tetragonal WSi₂
functional: GGA-PBEsol
ω_ln including spin–orbit interaction: 23.7 meV
λ⟨ω²⟩ with SOC: 81 meV²

RuWTa₂ [Fm-3m]
functional: GGA-PBEsol
ω_ln including spin–orbit interaction: 18.8 meV
λ⟨ω²⟩ with SOC: 52 meV²